First-principles data

amorphous InGaZnO4 (cooled at 270 K/ps), O atom (bonded to 1 In, 1 Ga and 1 Zn; to 1 In, 1 Ga and 2 Zn without the defect; 3.45 Å from the defect) at an O vacancy (charge 0; the missing O was bonded to 1 In, 1 Ga and 1 Zn; nearest metals Zn at 1.3 Å, Ga at 2.0 Å, In at 2.4 Å, Ga at 3.2 Å and Ga at 3.5 Å) by HSE06 on r2SCAN geometries (remark: such values missed their lab check; a learned potential made the glass) -> oxygen-17 quadrupolar coupling C_Q -4.15 MHz